Computed values

r²SCAN run on triclinic Tb2Cu(SO4)2(TeO3)2 in P-1 finished: sizes of spin moments without 4f moments (with spin-orbit coupling, Cu) = 0.68 μB
r²SCAN run on orthorhombic Sc3AuGa3 in Imm2 finished: plasma frequency = 3.48 eV, rms Fermi velocity = 4.02 ×10⁵ m/s, resistivity times mean free path = 17.4 ×10⁻¹⁶ Ω m², lowest plasma frequency = 1.97 eV, highest plasma frequency = 4.96 eV, resistivity times mean free path along best axis = 9.38 ×10⁻¹⁶ Ω m²
r2SCAN+U run on monoclinic Rb2MoCl2F4 in C2/m finished: electron density of states mass = 14 m_e, effective density of conduction states at 300 K = 1.3e+21 per cm³, distance to the next conduction band of its spin = 1.05 eV, hole mass = 18 m_e, hole density of states mass = 10 m_e, effective density of valence states at 300 K = 8.1e+20 per cm³
r²SCAN run on ThSi2-type BaGe2 in I41/amd finished: interband ε2 (3 eV) = 12, interband ε2 (5 eV) = 7.4
r2SCAN+U run on orthorhombic VP3O9 in P212121 finished: field gradient Vzz (V) = -7.88 ×10²¹ V/m², field gradient's asymmetry (V) = 0.05, quadrupole coupling size (V) = 9.91 MHz, highest NQR line (V) = 2.12 MHz
r²SCAN run on La6Mg23C in Fm-3m finished: unscreened plasma energy of free electrons = 1.85 eV, lowest plasmon = 10.81 eV, plasmonic quality −ε1/ε2 at 633 nm = 0.83, sunlight absorbed by an opaque piece = 30 %, daylight through a 10 nm film = 24 %, mean interband ε2 from 800 to 2500 nm = 59
r²SCAN run on tetragonal TbS2 in P4/nmm finished: wavelength (dip in reflectance) = 450 nm, reflectance (dip in reflectance) = 13 %
r2SCAN+rVV10 run on tetragonal AgAlSiSe4 in I-4 finished: electron density of states mass = 0.30 m_e, effective density of conduction states at 300 K = 4.2e+18 per cm³, distance to the next conduction band = 0.43 eV, hole mass = 1.5 m_e, hole density of states mass = 4.1 m_e, effective density of valence states at 300 K = 2.1e+20 per cm³
r²SCAN run on tetragonal LaFeIn5 in P4/mmm finished: energy of formation = -0.31 eV per atom
r2SCAN shifted to the HSE06 gap run on monoclinic Ba2Ce3O8 in C2/m finished: onset of direct absorption at 1 per μm = 4.45 eV, computed onset above band gap = 0.15 eV, onset of direct absorption at 10 per μm = 4.59 eV, direct absorption at 589 nm = 0.00 per μm, efficiency of an ideal solar cell 0.5 μm thick by direct absorption = 0.0 %
r²SCAN run on monoclinic Ag2Mn2NpS6 in C2/m finished: volume = 20.8 Å³ per atom
r²SCAN run on TiTa2Al2 in P4/mbm finished: energy of formation = -0.25 eV per atom